Simulation summary

Formula; Space group; Case; Theory; Chemical isomer shift of Ir relative to iridium metal [mm/s]
Ca3IrGa3Ge2; P-62m; 193Ir Mössbauer spectrum; r2SCAN meta-GGA; 0.23
Zr2Ni2IrPtAl2; No. 115; 193Ir Mössbauer effect; r2SCAN meta-GGA; 1.25
Yb2IrIn8; P4/mmm; 193Ir Mössbauer spectrum; r2SCAN meta-GGA; -0.67
titanium iridium phosphide (TiIrP); No. 62; 193Ir Mössbauer effect; r2SCAN meta-GGA; -0.40
Rh5Ir; Amm2; 193Ir Mössbauer spectrum; r2SCAN meta-GGA; 0.57
La6IrP2S3; No. 12; 193Ir Mössbauer effect; r²SCAN+rVV10; 3.77
Fe3Ni6Ir; P21/m; 193Ir Mössbauer spectrum; r2SCAN meta-GGA; 0.93
Ca2Ir2Cu intermetallic; No. 71; 193Ir Mössbauer effect; r2SCAN meta-GGA; 2.11
Sc6IrZn3 intermetallic; No. 11; 193Ir Mössbauer effect; r2SCAN meta-GGA; 1.97
Ca4IrPt intermetallic; No. 15; 193Ir Mössbauer effect; r2SCAN meta-GGA; 1.69
silver iridium oxide (Ag2IrO4); No. 12; 193Ir Mössbauer effect; r2SCAN meta-GGA; 0.39
Ir(SO4)2; No. 12; 193Ir Mössbauer effect; r²SCAN+rVV10; -1.40